* wurtzite GaN with Be on 12.5% of the cation sites and Ge on 12.5% of the cation sites, stress-free, one quasi-random Ga36Be6Ge6N48 cell: r²SCAN (remark: not checked against measurements) lattice constant a 3.136 Å, lattice constant c 5.107 Å
* yttrium- and molybdenum-doped TiO2 anatase (2 Y and 1 Mo in place of titanium in 16 formula units), minimum-energy configuration among those examined, symmetry P1, at zero applied stress, ideal anatase axes ordered a ≤ b: GGA-PBEsol (remark: not checked against measurements) lattice constant a 3.778 Å, lattice constant b 3.833 Å, lattice constant c 10.022 Å, volume per formula unit 36.29 Å³, largest deviation of a cell angle from 90° 0.2 degrees
* BaTiO3-based perovskite alloy with 1 Y on the Ba sublattice and 1 Al on the Ti sublattice per 8 formula units, Cm structure, one quasi-random supercell, no external stress, pseudo-cubic axes a, b, c from shortest to longest: DFT-LDA (remark: not checked against measurements) lattice constant a 3.904 Å, lattice constant b 3.904 Å, lattice constant c 3.950 Å, volume per formula unit 60.19 Å³, mean bond angle at the anions that join octahedra 174.3 degrees, largest deviation of a cell angle from 90° 0.1 degrees
* NaCl-type Al0.67Sc0.33N with silicon substituting for 4.17% of the cations and carbon for 4.17% of the anions, zero stress, one Al30Sc16Si2C2N46 special quasirandom structure (SQS): DFT-LDA (remark: not checked against measurements) lattice constant a 4.177 Å